Calculated properties

When Nb substituting for Ta in ScTaFe4 (space group F-43m) (1 in 4) is calculated with AM05, the mean density of states in a window of roughly ±0.4 eV centred on EF is 0.935 states/eV per atom, the spin polarization near EF is -8.07 %, the net spin magnetisation per cell is 25.54 μ_B and the maximum spin magnetic moment on a single atom is 1.862 μ_B.
We ran HSE06 on a neutral Si-on-Sn antisite (next to 4 Ge) in monoclinic SnGe4Si (space group Pm) (24-atom supercell) and found that its mean density of states in a window of roughly ±0.4 eV centred on EF is 0.017 states/eV per atom.
We ran HSE06 on HfAgGe2 (space group P4/nmm) and found that its mean density of states in a window of roughly ±0.4 eV centred on EF is 0.324 states/eV per atom.
We ran v2-sregTM on a neutral Yb-on-Cd antisite in cubic YbCu4Cd (space group F-43m) (24-atom supercell) (remark: doubtful) and found that its mean density of states in a window of roughly ±0.4 eV centred on EF is 0.425 states/eV per atom.
We ran HISS on a neutral vacancy on the Pt sublattice (8-fold site) in triclinic Mg5Pt3 (space group P-1) (32-atom supercell) and found that its mean density of states in a window of roughly ±0.4 eV centred on EF is 0.283 states/eV per atom.
When a neutral La vacancy (site 2 of 2) in La3Ag3Zn8 (space group C2/m) (28-atom cell) is calculated with r²SCAN+SOC, the mean density of states in a window of roughly ±0.4 eV centred on EF is 0.536 states/eV per atom.
When Zn at the Cu position (next to 1 Co, 1 Cu and 6 Sn) in trigonal CoAu2Cu3Sn6 (space group P3m1) (1 of 9 replaced) is calculated with HSE12, the mean density of states in a window of roughly ±0.4 eV centred on EF is 0.328 states/eV per atom.
We ran HISS on Ti7Ni6 (space group R-3m) and found that its mean density of states in a window of roughly ±0.4 eV centred on EF is 0.820 states/eV per atom.
We ran HSE06 on monoclinic V6Pd3NiAg2 (space group C2/m) and found that its mean density of states in a window of roughly ±0.4 eV centred on EF is 0.527 states/eV per atom and its enthalpy of mixing ΔH_mix from the P4/mmm end members V2PdAg and V2PdNi is -13.97 meV per atom.
We ran GAM on In at the Zn position in cubic MgHfZn2 (space group Fm-3m) (1 of 16 replaced) and found that its mean density of states in a window of roughly ±0.4 eV centred on EF is 0.411 states/eV per atom.
When Cd at the Pt position in L10 NiPt (space group P4/mmm) (25% Cd-doped) is calculated with vdW-DF-cx+SOC (remark: doubtful), the mean density of states in a window of roughly ±0.4 eV centred on EF is 1.311 states/eV per atom, the net spin magnetisation per cell is 1.536 μ_B and the maximum spin magnetic moment on a single atom is 0.294 μ_B.
We ran r²SCAN on Ta at the vanadium position (next to 2 Ti, 3 V and 9 W) in trigonal Ti2V5W5 (space group P3m1) (1 of 15 replaced) and found that its mean density of states in a window of roughly ±0.4 eV centred on EF is 1.130 states/eV per atom.